Simulation summary

orthorhombic PrMnSi2 (No. 63) was studied in DFT-r2SCAN, where its principal EFG component V_zz at the Mn site equals 0.65 ×10²¹ V/m², its asymmetry parameter of the electric field gradient at Mn equals 0.93, its absolute value of the nuclear quadrupole coupling constant of manganese equals 5.17 MHz and its highest-frequency Mn NQR line equals 1.38 MHz. Within DFT-r2SCAN, orthorhombic CrFe2Zn (No. 65) is found to have an orbital-resolved DOS at E_F for Cr 3d (eV⁻¹ per Cr atom) of 0.93, an orbital-resolved DOS at E_F for Fe 3d (eV⁻¹ per Fe atom) of 0.58 and an orbital-resolved DOS at E_F for Zn 3d (eV⁻¹ per Zn atom) of 0.012.